{"compound": "zinc blende gallium(III) arsenide", "space_group": "F-43m", "system": "interstitial Pt, charge 0, atom: As with 4 Ga at 2.43 to 2.63 Å and 1 Pt at 2.51 Å, 2.5 Å from the defect", "method": "PBEsol ΔSCF on r2SCAN geometries", "remark": "such values missed their lab check; one k-point can split like atoms by about 0.3 eV", "As 3d XPS chemical shift relative to the defect-free host [eV]": -0.13}
{"compound": "Al2O3 on As-terminated In0.5Ga0.5As(001)", "system": "As atom (bonded to 1 Ga at 2.42 Å, 1 Al at 2.57 Å and 1 In at 2.69 Å; 4.2 Å from the defect's centre; 0.6 Å into the In0.5Ga0.5As from the interface) at an As dangling bond (backed by one As, one Ga and one In) with O in place of the As (charge -2; 1.6 Å into the In0.5Ga0.5As from the interface) in a stack", "method": "HSE06 ΔSCF", "remark": "atoms' shifts narrowly missed their lab check; one small model of the interface; the alloy is an ordered stand-in; includes a wider rearrangement of the stack", "As 3d binding energy shift referenced to the average in the interior of defect-free In0.5Ga0.5As [eV]": -1.02}